Calculated properties

WC predicts that TaSiC2 (space group P3m1, trigonal) has an electronic DOS in a window of about ±0.2 eV centered on the Fermi energy of 0.485 states/eV per atom and a mean Fermi velocity ⟨vF⟩ of 3.364 10⁵ m/s.
PBEsol gives ordered Hf0.25Zr0.25Ti0.5N (space group Cm, monoclinic) (uniaxial strain ∥ [010]: -1.5%) an electronic DOS in a window of about ±0.2 eV centered on the Fermi energy of 0.386 states/eV per atom, an energy difference ΔE with respect to the unstrained lattice of 3.142 meV/atom and a uniaxial stress (tension positive) of -6.247 GPa.
PBEsol predicts that tungsten chromium silicide (WCrSi4) (space group Cmmm, orthorhombic) ((001)-plane biaxial strain: +1.6%) has an electronic DOS in a window of about ±0.2 eV centered on the Fermi energy of 0.122 states/eV per atom, an energy difference ΔE with respect to the unstrained lattice of 10.50 meV/atom and an average in-plane stress (tensile positive) of 8.230 GPa.
PBE predicts that a sheet of ReTe2 (on the lattice of WTe2) has an electronic DOS in a window of about ±0.2 eV centered on the Fermi energy of 0.845 states/eV per atom, a spin polarization ratio near the Fermi energy of 61.85 % and a highest spin moment of any atom of 0.793 μ_B.
rSCAN predicts that Na3SbTe4 (space group Pm-3m) (on the lattice of Ag3SbTe4) (remark: doubtful) has an electronic DOS in a window of about ±0.2 eV centered on the Fermi energy of 0.656 states/eV per atom.
PBE+rVV10L gives Ga2NP (space group P3m1, trigonal) an electronic DOS in a window of about ±0.2 eV centered on the Fermi energy of 0.220 states/eV per atom.
LAK gives SnSiTe (space group P4/nmm, tetragonal) an electronic DOS in a window of about ±0.2 eV centered on the Fermi energy of 0.367 states/eV per atom.
PBEsol gives lithium lead silicide (Li2PbSi) (space group P6_3/mmc, hexagonal) (under 0.5 GPa pressure) (remark: doubtful) an electronic DOS in a window of about ±0.2 eV centered on the Fermi energy of 0.356 states/eV per atom.
PBE predicts that AuB3O6 (space group C2, monoclinic) (lattice parameters set to LaB3O6 values) has an electronic DOS in a window of about ±0.2 eV centered on the Fermi energy of 0.417 states/eV per atom.
PBEsol predicts that divanadium nitride (V2N) (space group I4_1/amd, tetragonal) ([110]–[001] shear strain: +2.25%) has an electronic DOS in a window of about ±0.2 eV centered on the Fermi energy of 0.875 states/eV per atom, an energy difference ΔE with respect to the unstrained lattice of 1.647 meV/atom and a shear stress of 2.244 GPa.
rVV10 predicts that intermetallic Fe2CuPt3Ni2 (space group Pmmm, orthorhombic) (remark: not the ground state) has an electronic DOS in a window of about ±0.2 eV centered on the Fermi energy of 0.891 states/eV per atom, a spin polarization ratio near the Fermi energy of -57.86 % and a highest spin moment of any atom of 2.963 μ_B.
LDA predicts that Ta3TiC4 (space group Pmmm) (remark: doubtful: the k-mesh, or the interpolation on it, may be too coarse) has an electronic DOS in a window of about ±0.2 eV centered on the Fermi energy of 0.337 states/eV per atom.